Calculated properties

Formula; Space group; Functional; Average volume per atom [A^3/atom]
Mg2VO3; #164; GGA-PBEsol; 9.0